Zr(NEtMe)4 adsorbed on bare Cu(111), non-dissociative adsorption, θ = 0.67 nm⁻² / rev-vdW-DF2 / shortest Zr-Cu bond length between adsorbate and surface 3.13 angstrom